Computed values

ScZn6Zr2 (space group P6/mmm), (10-10)-oriented surface, 12.8 Å slab by DFT (PBEsol) → surface energy 1.84 J/m²